DFT results

crystal & symmetry & case & method & remark & result \\
\hline
In4NPAs2 & Pmm2 & Si substituting for P, 1 in 4 & r²SCAN & - & substitution energy E_sub 1.82 eV \\
orthorhombic VGdO3 & - & (100) surface plane, 5.6 Å thick layer & HSE & not the ground state; doubtful & calculated band gap 2.09 eV \\
Al2Zr3 & P4_2/mnm & (100) surface plane, 11.4 Å thick layer & DFT-LDA & - & near-Fermi-level density of states (DOS, window half-width ≈ 0.2 eV) 1.231 states/eV per atom \\
In3Ir & Pnma & (100) surface plane, 3.7 Å thick layer & HSEsol & - & near-Fermi-level density of states (DOS, window half-width ≈ 0.4 eV) 0.384 states/eV per atom \\
Li2O & Pnma & (010) surface, 6.2 Å film & r2SCAN+rVV10 & doubtful: it includes the strain energy of another functional's geometry & surface formation energy 1.04 J/m² \\
Rh3Ca2P & R-3m & - & r2SCAN+rVV10 & - & near-Fermi-level density of states (DOS, window half-width ≈ 0.4 eV) 0.457 states/eV per atom \\
In5GaP2As4 & P3m1 & neutral In-on-P antisite (next to 4 In), 36-atom cell & r²SCAN & - & mean outward NN displacement Δr around the defect 0.184 angstrom; largest displacement magnitude among host-lattice atoms 0.216 angstrom \\
HgAgCuSiS4 & I-4 & - & GGA-PBEsol & - & ΔHf -0.39 eV atom⁻¹ \\
CrMgF6 & P312 & (11-20) surface plane, 9.6 Å thick layer & r²SCAN & - & surface formation energy 0.98 J/m² \\
tetragonal KN3 & I4/mcm & - & evGW0@r2SCAN & - & calculated band gap 7.47 eV \\
NiFe2Mn & I4/mmm & (100) surface plane, 5.2 Å thick layer & BEEF-vdW & doubtful & workfunction 4.63 eV \\
BaCF & C2/m & (010) surface plane, 4.3 Å thick layer & r²SCAN & - & surface formation energy 0.51 J/m² \\